{"formula": "LaReB4", "sg": "Cmmm", "xc": "DFT-r2SCAN", "volumetric mass density [g/cm3]": 8.99, "formation energy ΔE_cp relative to the most competing phases [meV per atom]": 79, "cohesive energy E_c [eV atom⁻¹]": 6.52, "density of states at the Fermi level [per eV per atom]": 0.31}
{"formula": "Ba5Pb3", "sg": "I4/mcm", "case": "no spin", "xc": "DFT-r2SCAN", "volumetric mass density [g/cm3]": 5.99, "cohesive energy E_c [eV atom⁻¹]": 3.07, "density of states at the Fermi level [per eV per atom]": 0.21}
{"formula": "α-nitrate of potash", "sg": "Pnma, no. 62", "xc": "DFT-PBE", "volumetric mass density [g/cm3]": 2.02, "formation energy ΔE_cp relative to the most competing phases [meV per atom]": 14, "cohesive energy E_c [eV atom⁻¹]": 4.10, "experiment": "density 2.09 g/cm³ (niter), cohesive energy 1804.1 kJ/mol (298 K)"}
{"formula": "Tl4SnS4", "sg": "P-421c", "xc": "r2SCAN+rVV10", "volumetric mass density [g/cm3]": 6.53, "formation energy ΔE_cp relative to the most competing phases [meV per atom]": 35, "cohesive energy E_c [eV atom⁻¹]": 3.26, "experiment": "Tl4SnS4 (monoclinic): density 6.9 g/cm³"}